Simulation summary

Calculations on PtBiAs in P213 with PBEsol (remark: doubtful) yield a reflectance at 589 nm of 59.86 %, a refractive index at 589 nm of 4.210 and an extinction coefficient at 589 nm of 3.849.
With SevenNet-0 (machine-learned potential), we obtain for the (10-10) surface plane of SrMgGa4 intermetallic in P6/mmm, No. 191 (11.8 Å thick) a surface energy of 0.69 J/m².